Computed values

crystal & symmetry & theory & result \\
\hline
MnNiPd2 & P4/mmm & r2SCAN+SOC & magnetocrystalline anisotropy K 0.36 MJ/m³; E_MCA 0.062 meV per magnetic atom; anisotropy field Ba 0.80 T; hardness parameter κ 0.60; upper bound on (BH)_max 254 kJ/m³ \\
V4FeRu & P4/mmm, no. 123 & r2SCAN+SOC & magnetocrystalline anisotropy K 0.047 MJ/m³; E_MCA 0.0076 meV per magnetic atom \\
InVBr2F & P4/mmm & r2SCAN+SOC & magnetocrystalline anisotropy K -0.051 MJ/m³; E_MCA -0.038 meV per magnetic atom \\
CrAsO4 (chromic arsenate) & Cmmm, no. 65 & r2SCAN+SOC & magnetocrystalline anisotropy K 0.0046 MJ/m³; E_MCA 0.0016 meV per magnetic atom \\
Y4CoRh3 & P4/mmm, no. 123 & r2SCAN+SOC & magnetocrystalline anisotropy K -0.068 MJ/m³; E_MCA -0.067 meV per magnetic atom \\
Y2Co5Ni5 & Pmmm, no. 47 & r2SCAN+SOC & magnetocrystalline anisotropy K 0.38 MJ/m³; E_MCA 0.039 meV per magnetic atom; anisotropy field Ba 1.3 T; hardness parameter κ 0.95; upper bound on (BH)_max 106 kJ/m³ \\
Cr2FeNi9 & P4/mmm, no. 123 & r2SCAN+SOC & magnetocrystalline anisotropy K -0.53 MJ/m³; E_MCA -0.055 meV per magnetic atom \\
GdSeCl & Pmmn, no. 59 & r2SCAN+SOC & magnetocrystalline anisotropy K 0.25 MJ/m³; E_MCA 0.14 meV per magnetic atom \\